First-principles data

antipolar orthorhombic (Pbca) ZrO2 with Ce on 6.25% of the cation sites, clamped to the polar phase's (111) plane at +2% biaxial strain, in its own lowest orientation, one quasi-random Zr30Ce2O64 cell | r2SCAN+rVV10 | mean Ce charge state from Bader partitioning, positive for electron loss: 2.42 e | mean Zr charge state from Bader partitioning, positive for electron loss: 2.69 e | mean O charge state from Bader partitioning, positive for electron loss: -1.34 e
polar orthorhombic (Pca21) HfO2 with Ce on 6.25% of the cation sites, (111) film at +3% biaxial strain, one quasi-random Hf30Ce2O64 cell | r2SCAN+rVV10 | mean Ce charge state from Bader partitioning, positive for electron loss: 2.42 e | mean Hf charge state from Bader partitioning, positive for electron loss: 2.73 e | mean O charge state from Bader partitioning, positive for electron loss: -1.36 e